Relaxed structures from a DFT study of interstitial Fe in HfZrO4 (P21)

They can include metastable forms and reference structures, such as a clean host or a free molecule. Learned potentials proposed many of the starting structures, and made any amorphous part.

A periodic cell (FeHf32O128Zr32, charge -2), relaxed in r2SCAN with forces of up to 0.14 eV/Å left:
193
Lattice="10.1016 -10.1551 -0.0009 -10.1016 -10.1551 0.0009 -10.097 0 -10.5312" pbc="T T T"
Hf -19.07 -10.204 -10.378
Hf -8.93 -10.131 -10.36
Hf -3.881 -10.132 -10.369
Hf -13.969 -5.061 -10.354
Hf -8.921 -5.061 -10.36
Hf -13.972 -15.208 -10.347
Hf -8.92 -15.223 -10.334
Hf -13.996 -10.139 -10.342
O -2.869 -11.942 -9.857
O -7.955 -1.893 -9.905
O -7.858 -17.024 -9.819
O -12.968 -11.939 -9.842
O -7.9 -11.919 -9.842
O -12.929 -6.85 -9.822
O -7.898 -6.864 -9.827
O -2.846 -6.859 -9.826
O -5.214 -13.886 -9.351
O -10.292 -13.949 -9.338
O -10.31 -8.87 -9.321
O -5.249 -8.851 -9.33
O -0.246 -8.9 -9.343
O -15.413 -8.795 -9.308
O -10.296 -3.814 -9.349
O -5.247 -3.773 -9.325
O -5.18 -16.398 -9.174
O -0.254 -11.452 -9.168
O -10.264 -16.496 -9.144
O -15.361 -11.373 -9.148
O -10.285 -11.412 -9.126
O -5.243 -11.375 -9.133
O -10.273 -6.339 -9.12
O -5.231 -6.315 -9.127
O -7.905 -14.447 -8.654
O -12.995 -14.506 -8.602
O -2.872 -14.478 -8.62
O -13.015 -9.469 -8.604
O -2.914 -9.454 -8.602
O -7.949 -9.426 -8.613
O -7.949 -4.372 -8.598
O -8.182 -19.962 -8.544
Fe -6.486 -17.641 -8.355
Zr -8.907 -12.671 -8.065
Zr -13.997 -12.643 -8.058
Zr -3.873 -12.647 -8.083
Zr -8.918 -7.592 -8.059
Zr -3.875 -7.592 -8.063
Zr -8.919 -2.494 -8.083
Zr -8.898 -17.932 -8.048
Zr -14.012 -7.611 -8.014
Zr -11.272 -15.252 -7.744
Zr -6.216 -15.15 -7.694
Zr -1.19 -10.153 -7.738
Zr -16.385 -10.05 -7.704
Zr -11.296 -10.141 -7.719
Zr -6.237 -10.109 -7.735
Zr -11.29 -5.064 -7.731
Zr -6.239 -5.049 -7.731
O -12.264 -11.983 -7.195
O -2.162 -11.98 -7.191
O -7.204 -11.932 -7.193
O -7.198 -6.903 -7.197
O -2.178 -6.922 -7.192
O -7.222 -1.88 -7.178
O -12.251 -6.871 -7.142
O -7.447 -16.719 -7.005
O -9.916 -13.971 -6.707
O -9.905 -8.874 -6.671
O -4.878 -8.849 -6.665
O -9.912 -3.797 -6.679
O -4.868 -3.792 -6.672
O -4.827 -13.893 -6.639
O 0.157 -8.916 -6.607
O -14.972 -11.42 -6.464
O -9.899 -11.422 -6.464
O -4.852 -11.368 -6.476
O 0.179 -11.425 -6.463
O -14.783 -8.936 -6.514
O -9.891 -6.337 -6.464
O -4.854 -6.322 -6.471
O -4.819 -16.416 -6.423
O 0.11 -6.344 -6.421
O -2.183 -14.481 -5.953
O -7.256 -9.393 -5.959
O -2.22 -9.409 -5.975
O -7.237 -4.359 -5.951
O -2.203 -4.335 -5.972
O -7.261 -14.346 -5.939
O -12.235 -9.444 -5.931
O 2.836 -9.448 -5.909
Hf -6.206 -17.805 -5.595
Hf -11.269 -12.709 -5.454
Hf -6.236 -2.519 -5.456
Hf -1.179 -12.692 -5.438
Hf -6.212 -12.636 -5.433
Hf -11.286 -7.604 -5.439
Hf -6.229 -7.589 -5.437
Hf -1.182 -7.612 -5.424
Hf -8.873 -15.284 -5.139
Hf -3.877 -15.192 -5.071
Hf 1.142 -10.164 -5.066
Hf -13.976 -10.147 -5.066
Hf -8.936 -10.139 -5.099
Hf -3.878 -10.129 -5.096
Hf -8.932 -5.061 -5.103
Hf -3.88 -5.052 -5.111
O 2.185 -11.964 -4.564
O -7.885 -11.899 -4.551
O -2.854 -11.938 -4.569
O -7.916 -6.87 -4.579
O -2.859 -6.858 -4.567
O -2.841 -1.827 -4.567
O -2.83 -17.007 -4.538
O 2.226 -6.896 -4.529
O -0.195 -13.948 -4.067
O -10.294 -8.872 -4.055
O -5.253 -8.86 -4.068
O -5.245 -3.787 -4.072
O -0.166 -3.818 -4.104
O -5.245 -13.914 -4.05
O -0.218 -8.878 -4.04
O 4.828 -8.854 -4.02
O -0.186 -16.481 -3.865
O -10.29 -11.423 -3.87
O -5.221 -11.391 -3.862
O -0.193 -11.417 -3.85
O 4.868 -11.408 -3.862
O -5.244 -6.324 -3.886
O -5.193 -16.452 -3.835
O -0.168 -6.352 -3.843
O -2.894 -19.586 -3.334
O -7.94 -14.534 -3.345
O -2.877 -14.487 -3.322
O 2.152 -14.513 -3.35
O 2.12 -9.477 -3.308
O -7.949 -9.428 -3.338
O -2.894 -9.433 -3.344
O -2.891 -4.372 -3.345
Zr -3.884 -17.737 -2.801
Zr -8.918 -12.699 -2.826
Zr -3.864 -12.662 -2.789
Zr 1.183 -12.678 -2.792
Zr -8.947 -7.595 -2.814
Zr -3.863 -7.584 -2.818
Zr 1.203 -7.604 -2.799
Zr -3.871 -2.521 -2.804
Zr -6.225 -15.216 -2.475
Zr -1.182 -15.213 -2.459
Zr -6.249 -10.155 -2.487
Zr -11.294 -10.14 -2.468
Zr -1.187 -10.126 -2.451
Zr 3.87 -10.116 -2.472
Zr -1.169 -5.077 -2.485
Zr -6.23 -5.033 -2.489
O -7.229 -6.875 -1.974
O -2.153 -17.043 -1.91
O -7.203 -11.99 -1.944
O -2.153 -11.975 -1.917
O 2.891 -11.98 -1.935
O -2.147 -6.919 -1.934
O 2.903 -6.9 -1.911
O -2.172 -1.822 -1.928
O 0.179 -13.951 -1.399
O -4.862 -13.944 -1.395
O -9.932 -8.878 -1.406
O -4.869 -8.891 -1.423
O 0.176 -8.877 -1.384
O 5.233 -8.861 -1.387
O -4.871 -3.787 -1.412
O 0.18 -3.806 -1.425
O -4.83 -6.324 -1.261
O -4.849 -16.48 -1.185
O 0.216 -16.493 -1.204
O -9.928 -11.438 -1.232
O -4.857 -11.406 -1.208
O 0.191 -11.41 -1.191
O 5.237 -11.399 -1.205
O 0.197 -6.336 -1.187
O -2.199 -14.48 -0.689
O 2.853 -14.484 -0.717
O -7.27 -9.423 -0.692
O -2.217 -9.412 -0.69
O 2.846 -9.391 -0.697
O 7.894 -9.403 -0.703
O -2.198 -4.339 -0.719
O 2.861 -4.345 -0.697
Hf -6.234 -7.62 -0.315
Hf -1.168 -17.748 -0.162
Hf -6.228 -12.685 -0.175
Hf -1.177 -12.681 -0.159
Hf 3.869 -12.669 -0.175
Hf -1.183 -7.598 -0.158
Hf 3.877 -7.59 -0.166
Hf -1.19 -2.547 -0.174

A periodic cell (FeHf32O128Zr32, charge -1, atomic moments summing to 1.1 μB), relaxed in r2SCAN with forces of up to 0.11 eV/Å left:
193
Lattice="10.1016 -10.1551 -0.0009 -10.1016 -10.1551 0.0009 -10.097 0 -10.5312" pbc="T T T"
Hf -13.979 -15.221 -10.367
Hf -8.915 -15.22 -10.359
Hf -13.963 -10.164 -10.359
Hf -19.022 -10.137 -10.353
Hf -8.928 -10.134 -10.364
Hf -3.877 -10.134 -10.366
Hf -13.971 -5.066 -10.364
Hf -8.926 -5.065 -10.366
O -7.906 -17.023 -9.851
O -12.943 -11.958 -9.837
O -7.892 -11.926 -9.837
O -2.836 -11.932 -9.835
O -12.954 -6.856 -9.826
O -7.9 -6.863 -9.832
O -2.862 -6.876 -9.843
O -7.897 -1.789 -9.84
O -15.327 -8.867 -9.368
O -10.291 -13.944 -9.335
O -5.228 -13.919 -9.342
O -10.298 -8.868 -9.329
O -5.249 -8.864 -9.333
O -0.239 -8.878 -9.323
O -10.295 -3.797 -9.338
O -5.246 -3.796 -9.334
O -10.317 -16.468 -9.154
O -5.247 -16.447 -9.176
O -15.318 -11.415 -9.131
O -10.275 -11.408 -9.127
O -5.227 -11.396 -9.135
O -0.174 -11.411 -9.129
O -10.283 -6.332 -9.127
O -5.235 -6.33 -9.136
O -7.947 -19.599 -8.629
O -13.005 -14.524 -8.61
O -7.918 -14.475 -8.641
O -2.889 -14.502 -8.616
O -12.987 -9.468 -8.605
O -2.908 -9.452 -8.601
O -7.943 -9.431 -8.614
O -7.945 -4.364 -8.61
Fe -6.623 -17.915 -8.441
Zr -13.968 -12.676 -8.059
Zr -8.909 -12.672 -8.069
Zr -3.865 -12.662 -8.079
Zr -8.923 -7.595 -8.066
Zr -3.872 -7.598 -8.069
Zr -8.915 -2.522 -8.063
Zr -9.043 -17.772 -8.036
Zr -14.025 -7.632 -8.044
Zr -11.297 -15.21 -7.732
Zr -6.224 -15.157 -7.711
Zr -1.197 -10.155 -7.732
Zr -16.279 -10.141 -7.662
Zr -11.282 -10.14 -7.723
Zr -6.233 -10.126 -7.741
Zr -11.302 -5.078 -7.727
Zr -6.236 -5.061 -7.74
O -12.244 -11.996 -7.194
O -7.198 -11.957 -7.196
O -2.154 -11.986 -7.191
O -12.273 -6.897 -7.164
O -7.203 -6.905 -7.199
O -2.167 -6.915 -7.197
O -7.226 -1.846 -7.166
O -7.408 -16.798 -7.062
O -9.914 -13.964 -6.689
O -4.851 -13.924 -6.658
O -9.9 -8.874 -6.671
O -4.872 -8.865 -6.673
O -9.923 -3.806 -6.674
O -4.873 -3.81 -6.675
O 0.168 -8.902 -6.636
O -4.862 -16.46 -6.472
O -9.888 -11.421 -6.465
O -4.845 -11.393 -6.476
O 0.191 -11.424 -6.458
O -14.772 -8.961 -6.521
O -9.904 -6.339 -6.469
O -4.854 -6.333 -6.476
O -14.938 -11.453 -6.438
O 0.114 -6.329 -6.432
O -2.2 -14.485 -5.96
O -7.259 -14.393 -5.954
O -7.249 -9.405 -5.968
O -2.211 -9.412 -5.972
O -7.249 -4.345 -5.965
O -2.208 -4.326 -5.972
O -12.229 -9.462 -5.923
O 2.859 -9.446 -5.917
Hf -6.214 -17.818 -5.547
Hf -11.257 -12.695 -5.44
Hf -6.214 -12.653 -5.435
Hf -1.174 -12.695 -5.435
Hf -11.287 -7.614 -5.447
Hf -6.229 -7.6 -5.443
Hf -1.189 -7.618 -5.419
Hf -6.233 -2.536 -5.438
Hf -8.891 -15.261 -5.115
Hf -3.883 -15.224 -5.092
Hf 1.165 -10.164 -5.078
Hf -8.93 -10.138 -5.098
Hf -3.877 -10.142 -5.1
Hf -8.935 -5.069 -5.104
Hf -3.884 -5.061 -5.107
Hf -13.949 -10.166 -5.046
O -2.848 -17.026 -4.561
O 2.197 -11.957 -4.556
O -7.882 -11.915 -4.553
O -2.846 -11.945 -4.568
O -7.915 -6.872 -4.585
O -2.858 -6.863 -4.577
O 2.217 -6.893 -4.551
O -2.825 -1.828 -4.549
O -0.197 -13.953 -4.066
O -5.243 -13.937 -4.067
O -10.291 -8.869 -4.056
O -5.245 -8.87 -4.082
O -0.204 -8.881 -4.055
O -5.242 -3.795 -4.07
O -0.174 -3.813 -4.088
O 4.84 -8.868 -4.033
O -5.219 -16.473 -3.867
O -0.189 -16.489 -3.872
O -10.274 -11.418 -3.861
O -5.216 -11.409 -3.868
O -0.185 -11.419 -3.856
O -5.243 -6.332 -3.889
O -0.175 -6.348 -3.853
O 4.879 -11.422 -3.849
O 2.157 -14.51 -3.358
O -7.94 -9.425 -3.354
O -2.883 -9.436 -3.354
O -2.883 -19.59 -3.323
O -7.942 -14.528 -3.349
O -2.892 -14.513 -3.34
O 2.133 -9.466 -3.319
O -2.894 -4.381 -3.344
Zr -3.889 -17.747 -2.809
Zr -8.913 -12.687 -2.807
Zr -3.862 -12.678 -2.796
Zr 1.188 -12.677 -2.794
Zr -8.937 -7.594 -2.811
Zr -3.859 -7.591 -2.823
Zr 1.197 -7.603 -2.801
Zr -3.854 -2.53 -2.792
Zr -6.23 -15.219 -2.479
Zr -1.184 -15.217 -2.468
Zr -6.238 -10.156 -2.495
Zr -11.272 -10.14 -2.461
Zr -1.18 -10.133 -2.461
Zr 3.872 -10.125 -2.473
Zr -1.175 -5.068 -2.476
Zr -6.227 -5.035 -2.49
O -7.225 -6.859 -1.975
O -2.162 -17.053 -1.925
O -7.201 -11.992 -1.933
O -2.155 -11.978 -1.923
O 2.899 -11.979 -1.928
O -2.146 -6.915 -1.933
O 2.897 -6.898 -1.917
O -2.15 -1.822 -1.919
O -4.867 -13.954 -1.403
O 0.18 -13.953 -1.406
O -9.918 -8.871 -1.395
O -4.857 -8.89 -1.449
O 0.179 -8.872 -1.395
O 5.236 -8.868 -1.392
O -4.87 -3.787 -1.407
O 0.181 -3.798 -1.413
O -4.819 -6.32 -1.266
O -4.857 -16.486 -1.203
O 0.197 -16.486 -1.21
O -9.898 -11.414 -1.198
O -4.853 -11.415 -1.204
O 0.198 -11.411 -1.197
O 5.249 -11.406 -1.2
O 0.193 -6.334 -1.194
O -2.2 -14.485 -0.699
O 2.85 -14.476 -0.719
O -7.254 -9.41 -0.743
O -2.202 -9.408 -0.699
O 2.849 -9.399 -0.7
O 7.902 -9.407 -0.701
O -2.2 -4.327 -0.709
O 2.849 -4.327 -0.702
Hf -6.211 -7.615 -0.324
Hf -1.184 -17.752 -0.182
Hf -6.223 -12.681 -0.167
Hf -1.165 -12.684 -0.169
Hf 3.875 -12.675 -0.175
Hf -1.185 -7.601 -0.16
Hf 3.874 -7.601 -0.172
Hf -1.167 -2.531 -0.17

A periodic cell (FeHf32O128Zr32, charge +1, atomic moments summing to 2.9 μB), relaxed in r2SCAN:
193
Lattice="10.1016 -10.1551 -0.0009 -10.1016 -10.1551 0.0009 -10.097 0 -10.5312" pbc="T T T"
Hf -13.978 -15.212 -10.365
Hf -13.946 -10.165 -10.362
Hf -3.888 -10.153 -10.366
Hf -8.917 -10.143 -10.373
Hf -8.914 -5.076 -10.371
Hf -13.943 -5.046 -10.356
Hf -8.933 -15.135 -10.335
Hf -19.023 -10.296 -10.311
O -12.947 -11.953 -9.834
O -7.898 -11.948 -9.838
O -2.841 -11.947 -9.833
O -12.931 -6.871 -9.842
O -7.888 -6.874 -9.845
O -2.853 -6.85 -9.823
O -7.872 -1.853 -9.8
O -7.731 -16.896 -9.728
O -0.165 -8.887 -9.386
O -5.237 -13.953 -9.337
O -10.306 -13.931 -9.324
O -15.314 -8.88 -9.327
O -10.283 -8.874 -9.346
O -5.235 -8.872 -9.334
O -10.283 -3.807 -9.335
O -5.239 -3.797 -9.332
O -10.22 -16.491 -9.125
O -5.165 -16.485 -9.127
O -15.323 -11.417 -9.131
O -10.278 -11.408 -9.14
O -5.226 -11.415 -9.13
O -0.17 -11.448 -9.104
O -10.272 -6.339 -9.14
O -5.222 -6.335 -9.134
O -7.937 -19.618 -8.585
O -12.988 -14.524 -8.609
O -7.931 -14.47 -8.608
O -2.87 -14.504 -8.619
O -12.978 -9.445 -8.616
O -7.934 -9.448 -8.618
O -2.874 -9.431 -8.627
O -7.943 -4.392 -8.601
Zr -13.961 -12.685 -8.058
Zr -8.914 -12.657 -8.058
Zr -3.863 -12.677 -8.065
Zr -13.936 -7.611 -8.05
Zr -8.903 -7.602 -8.078
Zr -3.865 -7.599 -8.06
Zr -8.903 -17.772 -8.02
Zr -8.9 -2.558 -8.031
Zr -11.275 -15.227 -7.738
Zr -6.229 -15.219 -7.742
Zr -16.322 -10.146 -7.724
Zr -11.273 -10.142 -7.746
Zr -6.229 -10.136 -7.74
Zr -1.187 -10.149 -7.734
Zr -11.265 -5.062 -7.747
Zr -6.225 -5.07 -7.737
O -7.197 -17.054 -7.174
O -12.252 -11.986 -7.193
O -7.206 -11.965 -7.184
O -2.156 -11.975 -7.186
O -12.239 -6.895 -7.205
O -7.182 -6.915 -7.205
O -2.138 -6.914 -7.202
O -7.196 -1.826 -7.181
O -9.912 -13.962 -6.676
O -4.865 -13.957 -6.681
O -14.963 -8.877 -6.669
O -9.911 -8.883 -6.699
O -4.855 -8.88 -6.673
O 0.18 -8.885 -6.677
O -9.919 -3.805 -6.661
O -4.862 -3.802 -6.665
O -9.892 -16.502 -6.462
O -4.843 -16.493 -6.473
O -14.946 -11.417 -6.466
O -9.907 -11.424 -6.474
O -4.848 -11.417 -6.468
O 0.201 -11.421 -6.459
O -9.886 -6.338 -6.484
O -4.835 -6.336 -6.47
O -7.24 -14.489 -5.978
O -2.195 -14.486 -5.975
O -12.307 -9.403 -5.988
O -7.242 -9.401 -5.978
O -2.195 -9.412 -5.974
O 2.854 -9.404 -5.965
O -7.253 -4.317 -5.978
O -2.194 -4.339 -5.973
Hf -11.279 -7.608 -5.467
Hf -6.194 -7.61 -5.456
Hf -6.212 -17.762 -5.432
Hf -11.273 -12.699 -5.442
Hf -6.216 -12.692 -5.443
Hf -1.174 -12.684 -5.432
Hf -1.164 -7.612 -5.438
Hf -6.214 -2.53 -5.433
Hf -8.917 -15.225 -5.1
Hf -3.869 -15.227 -5.106
Hf -8.912 -10.175 -5.135
Hf -3.871 -10.15 -5.101
Hf 1.184 -10.155 -5.095
Hf -13.973 -10.148 -5.103
Hf -3.873 -5.063 -5.096
Hf -8.931 -5.048 -5.116
O -2.852 -17.033 -4.584
O -7.893 -11.963 -4.572
O 2.208 -11.953 -4.566
O -2.85 -11.947 -4.569
O -2.843 -6.868 -4.58
O 2.213 -6.867 -4.568
O -7.867 -6.833 -4.605
O -2.838 -1.79 -4.566
O -5.234 -13.951 -4.072
O -0.192 -13.946 -4.063
O -10.286 -8.894 -4.139
O -5.236 -8.876 -4.07
O -0.186 -8.877 -4.077
O 4.863 -8.876 -4.069
O -5.248 -3.802 -4.064
O -0.187 -3.803 -4.073
O -5.227 -16.49 -3.87
O -0.21 -16.483 -3.912
O -10.27 -11.424 -3.87
O -5.234 -11.411 -3.862
O -0.177 -11.415 -3.863
O 4.877 -11.416 -3.868
O -5.229 -6.341 -3.864
O -0.171 -6.341 -3.873
O -2.886 -19.59 -3.359
O -2.882 -14.517 -3.351
O -7.928 -9.447 -3.382
O -2.884 -9.442 -3.353
O -7.933 -14.519 -3.349
O 2.155 -14.527 -3.349
O 2.162 -9.446 -3.347
O -2.887 -4.368 -3.348
Zr -8.925 -7.623 -2.978
Zr -3.873 -17.754 -2.812
Zr -8.91 -12.689 -2.804
Zr -3.862 -12.675 -2.805
Zr 1.191 -12.674 -2.801
Zr -3.834 -7.598 -2.826
Zr 1.195 -7.602 -2.804
Zr -3.871 -2.53 -2.803
Zr -6.227 -15.221 -2.472
Zr -1.185 -15.213 -2.473
Zr -11.301 -10.169 -2.5
Zr -6.225 -10.132 -2.473
Zr -1.17 -10.137 -2.475
Zr 3.87 -10.139 -2.473
Zr -6.242 -5.063 -2.469
Zr -1.167 -5.069 -2.484
O -2.162 -17.042 -1.933
O -7.218 -11.953 -1.908
O -2.156 -11.978 -1.928
O 2.899 -11.979 -1.928
O -7.209 -6.931 -1.872
O -2.131 -6.915 -1.941
O 2.906 -6.903 -1.932
O -2.161 -1.834 -1.926
O -9.979 -8.878 -1.491
O 0.185 -13.952 -1.396
O -4.863 -13.947 -1.408
O -4.845 -8.865 -1.398
O 0.192 -8.879 -1.415
O 5.234 -8.874 -1.412
O -4.872 -3.797 -1.406
O 0.19 -3.808 -1.411
O -4.845 -16.487 -1.204
O 0.213 -16.499 -1.185
O -9.922 -11.439 -1.199
O -4.85 -11.404 -1.21
O 0.201 -11.415 -1.208
O 5.249 -11.415 -1.205
O -4.792 -6.311 -1.228
O 0.21 -6.338 -1.21
O -2.198 -14.481 -0.707
O 2.846 -14.469 -0.714
O -7.264 -9.398 -0.676
O -2.187 -9.416 -0.705
O 2.859 -9.408 -0.706
O 7.87 -9.407 -0.721
O -2.185 -4.335 -0.712
O 2.86 -4.328 -0.707
Fe 1.483 -17.995 -0.484
Hf -1.262 -17.791 -0.188
Hf -6.197 -12.694 -0.18
Hf -1.176 -12.673 -0.18
Hf 3.88 -12.681 -0.174
Hf -6.022 -7.571 -0.159
Hf -1.157 -7.609 -0.178
Hf 3.884 -7.607 -0.178
Hf -1.183 -2.555 -0.172

A periodic cell (FeHf32O128Zr32, charge +3, atomic moments summing to 1 μB), relaxed in r2SCAN:
193
Lattice="10.1016 -10.1551 -0.0009 -10.1016 -10.1551 0.0009 -10.097 0 -10.5312" pbc="T T T"
Hf -13.995 -15.211 -10.363
Hf -13.945 -10.181 -10.366
Hf -8.924 -10.15 -10.385
Hf -3.877 -10.147 -10.386
Hf -8.933 -5.062 -10.372
Hf -13.955 -5.049 -10.372
Hf -8.953 -15.123 -10.328
Hf -18.921 -10.43 -10.312
O -7.814 -17.01 -9.854
O -12.971 -6.874 -9.867
O -7.901 -6.864 -9.868
O -9.883 -18.848 -9.773
O -12.958 -11.958 -9.835
O -7.907 -11.967 -9.835
O -2.818 -11.904 -9.79
O -2.87 -6.826 -9.828
O -7.856 -1.94 -9.749
O -10.289 -8.873 -9.381
O -5.249 -13.954 -9.337
O -10.318 -13.928 -9.321
O -15.321 -8.892 -9.346
O -5.204 -8.881 -9.346
O -10.303 -3.764 -9.32
O -5.255 -3.808 -9.325
O -10.296 -6.328 -9.161
O -10.241 -16.486 -9.08
O -5.214 -16.488 -9.148
O -15.337 -11.429 -9.136
O -10.281 -11.411 -9.146
O -5.223 -11.413 -9.145
O -0.141 -11.358 -9.075
O -5.237 -6.338 -9.143
O -2.756 -9.338 -8.699
O -7.925 -19.689 -8.566
O -12.999 -14.523 -8.613
O -7.942 -14.52 -8.618
O -2.894 -14.51 -8.631
O -12.99 -9.442 -8.632
O -7.93 -9.442 -8.649
O -7.979 -4.417 -8.584
Zr -8.93 -12.672 -8.061
Zr -3.911 -12.7 -8.076
Zr -13.956 -7.617 -8.063
Zr -8.915 -7.599 -8.104
Zr -3.875 -7.583 -8.069
Zr -8.909 -17.804 -8.018
Zr -13.968 -12.697 -8.048
Zr -8.909 -2.571 -7.982
Zr -11.286 -10.15 -7.771
Zr -6.241 -10.143 -7.763
Zr -11.285 -5.063 -7.759
Zr -11.288 -15.234 -7.733
Zr -6.235 -15.218 -7.729
Zr -1.29 -10.266 -7.659
Zr -16.32 -10.162 -7.714
Zr -6.246 -5.077 -7.742
O -7.202 -17.065 -7.231
O -12.263 -11.992 -7.195
O -7.224 -11.972 -7.185
O -12.261 -6.895 -7.234
O -7.182 -6.927 -7.233
O -2.169 -6.894 -7.19
O -2.199 -12.021 -7.144
O -7.218 -1.818 -7.148
O -9.924 -8.897 -6.758
O 0.097 -8.92 -6.799
O -9.918 -13.98 -6.671
O -4.873 -13.966 -6.676
O -14.977 -8.879 -6.674
O -4.85 -8.892 -6.704
O -4.878 -3.807 -6.656
O -9.945 -3.818 -6.649
O -9.895 -16.532 -6.45
O -4.86 -16.496 -6.486
O -14.951 -11.424 -6.46
O -9.918 -11.444 -6.486
O -4.865 -11.429 -6.474
O -9.898 -6.347 -6.504
O -4.847 -6.339 -6.476
O 0.163 -11.461 -6.412
O -7.252 -14.497 -5.981
O -2.205 -14.513 -5.971
O -12.325 -9.4 -6.014
O -7.245 -9.402 -6.013
O -2.237 -9.427 -5.963
O 2.821 -9.383 -5.968
O -7.276 -4.302 -5.989
O -2.212 -4.333 -5.964
Hf -11.309 -7.616 -5.511
Hf -6.186 -7.622 -5.491
Hf -1.185 -7.62 -5.456
Hf -6.227 -17.767 -5.443
Hf -11.29 -12.708 -5.446
Hf -6.229 -12.708 -5.447
Hf -1.2 -12.721 -5.383
Hf -6.218 -2.535 -5.428
Hf -8.902 -10.203 -5.184
Hf -8.936 -15.232 -5.102
Hf -3.888 -15.235 -5.115
Hf -3.9 -10.164 -5.1
Hf 1.187 -10.187 -5.093
Hf -13.977 -10.147 -5.11
Hf -3.883 -5.068 -5.095
Hf -8.948 -5.038 -5.143
O -7.856 -6.814 -4.668
O -2.861 -17.03 -4.59
O -7.888 -11.97 -4.554
O -2.873 -11.95 -4.553
O -2.861 -6.875 -4.582
O 2.211 -6.858 -4.575
O -2.835 -1.777 -4.558
O 2.198 -11.963 -4.547
O -10.263 -8.904 -4.24
O -5.24 -13.954 -4.069
O -5.24 -8.882 -4.095
O -0.18 -8.892 -4.128
O 4.858 -8.874 -4.075
O -0.2 -3.803 -4.066
O -0.201 -13.96 -4.048
O -5.27 -3.812 -4.05
O -5.234 -16.494 -3.882
O -0.227 -16.484 -3.931
O -10.262 -11.427 -3.867
O -5.265 -11.415 -3.855
O 4.875 -11.419 -3.868
O -5.265 -6.357 -3.856
O -0.19 -6.349 -3.877
O -0.187 -11.435 -3.841
O -2.869 -19.567 -3.378
O 2.137 -14.557 -3.352
O -7.94 -14.501 -3.352
O -2.883 -14.508 -3.357
O -7.898 -9.436 -3.443
O -2.901 -9.447 -3.353
O 2.155 -9.457 -3.35
O -2.902 -4.366 -3.349
Zr -8.929 -7.626 -3.132
Zr -3.887 -17.755 -2.83
Zr -8.922 -12.689 -2.802
Zr -3.874 -12.674 -2.802
Zr 1.185 -12.688 -2.786
Zr -3.84 -7.605 -2.838
Zr 1.186 -7.611 -2.819
Zr -3.873 -2.527 -2.803
Zr -6.246 -15.239 -2.483
Zr -1.223 -15.206 -2.49
Zr -11.298 -10.167 -2.534
Zr -6.229 -10.135 -2.521
Zr -1.184 -10.147 -2.485
Zr 3.868 -10.142 -2.476
Zr -1.175 -5.067 -2.489
Zr -6.245 -5.035 -2.486
O -2.148 -17.034 -1.94
O -2.169 -11.985 -1.922
O 2.899 -11.99 -1.928
O -2.16 -6.898 -1.943
O 2.901 -6.916 -1.943
O -2.179 -1.803 -1.92
O -7.307 -11.827 -1.811
O -7.351 -7.022 -1.828
O -9.921 -8.806 -1.686
O -4.879 -13.951 -1.411
O 0.173 -13.994 -1.39
O -4.908 -8.874 -1.414
O 0.172 -8.883 -1.441
O 5.251 -8.881 -1.42
O -4.886 -3.797 -1.409
O 0.173 -3.791 -1.407
O -4.848 -6.312 -1.253
O -4.851 -16.491 -1.214
O -9.953 -11.408 -1.186
O -4.869 -11.408 -1.225
O 0.193 -11.434 -1.207
O 5.252 -11.416 -1.201
O 0.197 -6.332 -1.22
O 0.267 -16.571 -1.099
O -2.208 -14.494 -0.713
O 2.837 -14.49 -0.719
O -2.213 -9.411 -0.722
O 2.86 -9.414 -0.714
O 7.918 -9.401 -0.738
O -2.209 -4.305 -0.718
O 2.843 -4.315 -0.724
Fe 1.423 -18.01 -0.601
O -7.381 -9.244 -0.64
Hf -1.323 -17.778 -0.201
Hf -6.175 -12.721 -0.182
Hf -1.188 -12.679 -0.178
Hf 3.869 -12.682 -0.181
Hf -6.009 -7.572 -0.15
Hf -1.174 -7.606 -0.194
Hf 3.876 -7.613 -0.182
Hf -1.204 -2.541 -0.176
